crystal & symmetry & case & method & remark & result \\
\hline
NiSi$_{2}$ & Fm$\bar{3}$m, cubic & - & PBEsol on rescaled r²SCAN geometries & not checked against measurements & bulk ballistic conductance per area at 300 K (along [1-10]) 0.584 ×10¹⁵ S/m² \\
Ba3Ge2N2 & P21/m & r2SCAN structure, axes b < a < c & PBEsol + Boltzmann transport with a constant mean free path & not checked against measurements; without dispersion, so weakly bound layers or chains may lie too far apart & transverse orbital magnetoresistance Δρ/ρ (averaged over three axes, with field times mean free path at 100 T nm) 1.2 %; transverse orbital magnetoresistance Δρ/ρ (averaged over three axes, with field times mean free path at 1000 T nm) 65 %; longitudinal orbital magnetoresistance Δρ/ρ (averaged over three axes, with field times mean free path at 100 T nm) 1.2 %; longitudinal orbital magnetoresistance Δρ/ρ (averaged over three axes, with field times mean free path at 1000 T nm) 46 % \\
gas-phase dissociative electron attachment e⁻ + GaMe(Me-amd) → Ga(Me-amd)⁻ (rearranged) + CH3 & - & Me-amd: N,N'-dimethylacetamidinato & B2GP-PLYP-D3(BJ)//ωB97X-D3(BJ) & not checked against measurements & thermochemical threshold energy at 0 K 1.50 eV \\
pristine Ru(0001) & - & band of the skeletal bend at Ru bonded to C and 9 Ru (mixed with the skeletal bend at CH2 bonded to C and three Ru; antisymmetric Ru-C stretch of CH2 bonded to C and three Ru; one mode per cell) at the reacting site before the step Et* + H* → C2H6 (earlier: C2H6 dissociates at a bond to H), slab model with a cell area of 1.0 nm² & rev-vdW-DF2 & not checked against measurements & infrared intensity (per cell, field normal to the surface) 0.0 km/mol \\